DFT results

Formula	Symmetry	Case	Theory	Phonon-limited resistivity at 77 K from the Ziman formula (r2SCAN, including any spin-orbit correction) [μΩ·cm]
Zr₄Mo₃Re₃Tc₂	P4/mmm	-	the Boltzmann equation for a metal (r2SCAN, scaled by Ziman's formula, with PBEsol's spin-orbit correction)	2.64
KSc₂Te₃	P3̄m1	spin-orbit: if heavy	the Boltzmann equation for a metal (r2SCAN, scaled by Ziman's formula, with PBEsol's spin-orbit correction)	13.28